compound	space group	case	method	remark	result
low-density amorphous InGaZnO4 (5.53 g/cm³)	-	O atom (bonded to 1 In, 1 Ga and 1 Zn at 1.81 to 2.13 Å), melt-quench model no. 4, without defects	HSE06 on r2SCAN geometries	such values missed their lab check; a learned potential made the glass; the sign means little, as η is near 1	¹⁷O quadrupolar coupling constant C_Q 2.74 MHz
clean Mo(110)	-	ordered monolayer of the phosphonic acid C8H19O3P (R-PO(OH)2 → RPO3* + H2, R = octyl), 4.09 molecules/nm², 2 per cell	optB88-vdW on rev-vdW-DF2 geometries	this kind of calculation missed its lab check; such changes were mostly too negative; noisy by about 0.05 eV	coating-induced work function change -1.28 eV
Si2H6/Si(100)-(2×1) with OH and H on opposite ends of each dimer and every OH on the same side of the row	-	adsorbed as the whole molecule, 0.85 per square nanometre	HSE06-D3//r2SCAN+rVV10	not checked against measurements; at best metastable, as a reacted form is lower in r2SCAN+rVV10	adsorption energy, defined as E(adsorbate/surface) − E(surface) − E(free adsorbate) -0.52 eV
α-cristobalite SiO2(101) with 4.9 single silanols per nm²	-	surface O atom (bonded to Si, and to Hf of the adsorbate; 0.4 Å below the adsorbate-free surface's top heavy atom) beside the adsorbed product of the step O-H* + Hf(NEtMe)4 → O-Hf(NEtMe)3* + HNEtMe, coverage 0.61 per nm²	HSE06 ΔSCF on r2SCAN+rVV10 geometries	its lab check passed, but had no case like this; the product may have lower forms	O 1s binding energy (referenced to the vacuum level of the adsorbate-free surface, calibrated to one measured line) 536.31 eV; O 1s chemical shift referenced to the substrate's own O 1s line -1.64 eV
clean Mo(110) vs. hydroxylated m-ZrO2(-111) with 4.5 bridging OH/nm²	-	initial uptake of MoO2Cl2 after the inhibitor butylphosphonic acid (100 Pa; a full layer wherever it stays), 10 Pa precursor partial pressure	transition-state theory on rev-vdW-DF2//r2SCAN+rVV10 (no better than guessing on published processes)	this method missed its lab check on sticking probabilities; first steps on ideal surfaces, not a film's selectivity; this approach missed its lab check on selectivity; uptake on ZrO2 is rough	log10 uptake rate on Mo(110) minus log10 uptake rate on ZrO2 at 250 °C -20.3
initially bare amorphous Al2O3 surface after substitution of 2 F for each of 2.7 O atoms per nm²	-	A = 1.11 nm² per surface cell	RPBE//r2SCAN+rVV10	a rebuilt layer, which a real surface needn't reach; one patch of a glass that a learned potential made; the slab may be too thin	vacuum level offset between the modified and unmodified surfaces (modified minus unmodified), referenced to the bulk-like region of the slab 1.24 eV
4H-SiC	#186	Sc–C defect pair (Sc_{Si}–C_{i}), 4H polytype, charge -2, Cs symmetry, local vibrational mode: the 2nd highest of 3, mainly a stretch of Si-C	HSE06 at r2SCAN's lattice	-	harmonic frequency 1051 cm⁻¹
MoF6 adsorbed on the clean m-HfO2(-111) surface	-	coverage 0.76 per nm², reacted: split into MoF5 (on Hf and O) and F (on Hf), 1 Mo-F bond opened	RPBE-D3//r2SCAN+rVV10	not checked against measurements; other products may be lower	reactive chemisorption energy, gas-phase reference (negative = exothermic) -2.22 eV